Computed values

compound & space group & case & method & remark & conduction band minimum below the vacuum level [eV] & expt. \\
\hline
Lu2S3 (lutetium sulfide) & R-3c, no. 167 & (0001) surface plane, 12.0 Å thick film & HSE06@PBE & - & 4.56 & - \\
Al1 Ga1 O3 & R3c, no. 161 & (11-20) surface plane, 4.9 Å thick film & DFT-PBE & - & 4.88 & - \\
Al3Sb2P & Cmc21 & (100) surface, 12.5 Å film & DFT-HSE06 & - & 3.74 & - \\
Ge1 Si1 Sn1 & C2/m, no. 12 & (100) surface plane, film thickness: 18.6 Å, termination: H & DFT-r2SCAN & - & 3.96 & - \\
BN & P-6m2 & sheet, 1 layer & HSE06@PBE & - & 0.99 & BN (cubic, F-43m): electron affinity -0.3 eV \\
Sb2Se3 (antimony selenide) & Pnma, no. 62 & 2D sheet, 1-layer slab & DFT (LDA) & - & 4.60 & Sb2Se3 (Pnma): electron affinity 4.15 eV \\
Mg2ZnO3 & I4/mmm & (001) surface, 12.7 Å film & DFT-PBE & - & 2.26 & - \\
Sb2 Se2 Te1 & - & 2D sheet & SCAN & - & 4.88 & - \\
Na4SnS4 (sodium tetrathiostannate) & P-421c, no. 114 & (001) surface plane, 10.5 Å thick film & WC & - & 3.64 & - \\
AlTaO4 (aluminum tantalate) & C2/m, no. 12 & (100) surface plane, 17.4 Å thick film & DFT (LDA) & - & 4.19 & - \\
Cd1 O2 Zn1 & Pmc21, no. 26 & (010) surface plane, 18.2 Å thick film & HSE06@PBE & - & 5.42 & - \\
Ga2 Ge1 O7 Si1 & Cm, no. 8 & (010) surface plane, 4.1 Å thick film & r2SCAN+D3(BJ) & - & 4.96 & - \\
Ga2Al2P3Cl3 & - & (100) film, about 10 Å thick (on the ordered crystal's own axes), with As for the outermost P & DFT-PBEsol & - & 4.05 & - \\
Pb2SSe & P3m1 & (11-20) surface, 4.2 Å film & DFT-PBEsol & - & 3.52 & - \\
Si (silicon) & - & (110) surface plane, film thickness: 9.6 Å, termination: H & DFT (LDA) & - & 3.86 & - \\
PbSnBr6 & R3 & sheet, 2 layers & DFT-r2SCAN & doubtful & 5.36 & - \\
Ge2 Sn1 & Imm2, no. 44 & (010) surface plane, film thickness: 6.4 Å, termination: H & PBE+D3 & - & 3.62 & - \\
In2TeSe & R3m & sheet, 3 layers & DFT (LDA) & doubtful & 4.52 & - \\
3R-MoS2 & R3m & sheet, 3 layers & DFT-r2SCAN & doubtful & 4.40 & MoS2 (P63/mmc): electron affinity 4 eV \\
GeS2 (germanium disulfide) & - & 2D sheet & DFT-PBE & - & 4.33 & - \\
Cd3 S1 Se1 Te1 & P3m1, no. 156 & (11-20) surface plane, 4.3 Å thick film & DFT-PBEsol & - & 3.67 & - \\
Cd4 Mg1 Se5 & R3m, no. 160 & (11-20) surface plane, 6.5 Å thick film & PBEsol+D3 & - & 3.91 & - \\
MgCdZn4O6 & Cm & (010) surface, 10.0 Å film & DFT-PBE & - & 4.99 & - \\
CsI3 (cesium triiodide) & Pnma, no. 62 & (001) surface plane, 5.2 Å thick film & DFT-PBE & - & 4.03 & - \\